In the lab, AlNaSi (P4/nmm) shows a = 4.122, c = 7.363 Å (anti-PbFCl type, single crystal, single-crystal XRD). We ran DFT-r2SCAN on AlNaSi (#129) and found that its a-axis length is 4.107 Å, its c is 7.310 Å, its volumetric mass density is 2.102 g/cm^3, its average nearest-neighbor distance is 2.742 Å and its smallest interatomic separation is 2.557 Å.